Computed values

Within r2SCAN, ZnCo2S4 [Fd-3m] is found to have a bulk elastic modulus of 117 GPa. Within rev-vdW-DF2, cesium thallium trichloride [Fm-3m, no. 225] is found to have a volume per atom of 34.4 Å³/atom. Within HSE06, Cs2SnSiI6 [I4/m, no. 87] is found to have a computed electronic band gap of 0.19 eV. Ag2ReBr6 [R-3, no. 148] was studied in r2SCAN+rVV10, where its volume per atom equals 26.8 Å³/atom. Within r2SCAN, RbAg2F7 [C2/c, no. 15] is found to have a relative mass loss Δm/m_0 for the first F2 release step of 2.2 %. Within r2SCAN+D4, H2SiO [R-3, no. 148] is found to have a volume per atom of 14.3 Å³/atom. ThPtSi [I41md] was studied in r2SCAN, where its magnetization M equals 0.00 μB/atom. Rh2VIn [Fm-3m, no. 225] was studied in PBE, where its largest atom-resolved magnetic moment equals 1.31 Bohr magnetons, its net magnetization equals 0.34 T, its modulus of the electron spin polarization P(E_F) equals 78 % and its lowest energy among non-FM spin configurations, referenced to FM equals 17.3 meV per magnetic atom. Ca5NiZn2 [Fmmm, no. 69] was studied in r2SCAN, where its enthalpy of formation equals -0.14 eV atom⁻¹. NaLiSc2O4 [Imma] was studied in HSE06, where its computed electronic band gap equals 5.38 eV. Li4Mo5O10 [C2/m] was studied in r2SCAN+U, where its ρ_calc equals 5.41 g/cc and its E_compound − E_competing phases equals 50 meV/atom. Within r2SCAN+rVV10, RbCuBr4 [P21/c, no. 14] is found to have a volume per atom of 30.9 Å³/atom. Within PBEsol+DMFT at 600 K with a fixed double counting, paramagnetic, FeZn3 [Pm-3m, no. 221] (double counting: fixed, kelvin: 600) is found to have a paramagnetic DMFT band gap of 0.0 eV, a DMFT mass enhancement 1/Z of 4.6, a γ_DMFT per f.u. of 72.1 mJ/(mol K²), a maximum persistent local magnetic moment along one axis in the paramagnetic state (DMFT) of 1.5 Bohr magnetons and a highest DMFT-calculated instantaneous local moment along the quantization axis of 2.02 Bohr magnetons. LiFe2O3 [P21, no. 4] was studied in r2SCAN, where its magnetization M equals 0.00 μB/atom. Mn2SeI2 [I-4m2, no. 119] was studied in r2SCAN, where its enthalpy of formation equals -0.86 eV atom⁻¹. BaBi2F8 [P1, no. 1] was studied in PBE, where its volume per atom equals 16.0 Å³/atom.